First-principles data

Crystal & Space group & Case & Functional & Surface energy σ [J/m^2] \\
\hline
Mg2Ga2SeS4 & P3m1, No. 156 & (01-11)-oriented surface & r2SCAN+rVV10 & 0.7 \\
AuRuTe4 & P2/m, No. 10 & (001)-oriented surface & r2SCAN & 0.4 \\